r²SCAN predicts that orthorhombic SrAlGaS₂Se₂ (Ama2) has a formation energy of -1.45 eV per atom.

r²SCAN predicts that AgIn3As2Se2 (P-4m2) has a formation energy of -0.46 eV per atom.